compound	space group	functional	result
Bi₃NF₆	Pbcm	r2SCAN	mean on site force constant (Bi) 200 N/m; mean on site force constant (N) 232 N/m; mean on site force constant (F) 66 N/m
K₂Co(SeO₄)₂·2H₂O	P1̄	r2SCAN+U	mean on site force constant (K) 41 N/m; mean on site force constant (Co) 177 N/m; mean on site force constant (H) 268 N/m; mean on site force constant (Se) 942 N/m; mean on site force constant (O) 318 N/m